Mo3Si [Pm-3n], dissolved Pt, rich limits set by the pure elements or spontaneous vacancies, ignoring other compounds by optB86b-vdW on r2SCAN geometries (remark: the same calculation in r2SCAN missed its lab check; this route is in doubt) => activation energy for Mo-vacancy-mediated diffusion at equilibrium under Mo-rich conditions, referenced to the most stable site 5.49 eV, Q (V_Mo mechanism, equilibrium, Si-rich, from the most stable site) 3.46 eV
MoC [P-6m2], Ni impurity, chemical-potential range limited by precipitation of the pure elements or by vacancies forming spontaneously, without other compounds as competing phases by PBEsol on r2SCAN geometries (remark: the same calculation in r2SCAN missed its lab check) => activation energy for Mo-vacancy-mediated diffusion at equilibrium under Mo-rich conditions, referenced to the most stable site 8.84 eV, Q (V_C mechanism, equilibrium, Mo-rich, from the most stable site) 4.45 eV, Q (V_Mo mechanism, equilibrium, C-rich, from the most stable site) 8.39 eV, activation energy for C-vacancy-mediated diffusion at equilibrium under C-rich conditions, referenced to the most stable site 5.80 eV
MoP [P-6m2], Ir impurity, chemical-potential range limited by precipitation of the pure elements or by vacancies forming spontaneously, without other compounds as competing phases by RPBE on r2SCAN geometries (remark: the same calculation in r2SCAN missed its lab check; this route is in doubt) => activation energy for Mo-vacancy-mediated diffusion at equilibrium under Mo-rich conditions, referenced to the most stable site 5.51 eV, Q (V_P mechanism, equilibrium, Mo-rich, from the most stable site) 3.62 eV, Q (V_Mo mechanism, equilibrium, P-rich, from the most stable site) 4.26 eV, activation energy for P-vacancy-mediated diffusion at equilibrium under P-rich conditions, referenced to the most stable site 7.38 eV
AlMo3 [Pm-3n], Ag impurity, chemical-potential range limited by precipitation of the pure elements or by vacancies forming spontaneously, without other compounds as competing phases by PBEsol on r2SCAN geometries (remark: the same calculation in r2SCAN missed its lab check; this route is in doubt) => activation energy for Mo-vacancy-mediated diffusion at equilibrium under Mo-rich conditions, referenced to the most stable site 6.68 eV, Q (V_Mo mechanism, equilibrium, Al-rich, from the most stable site) 5.37 eV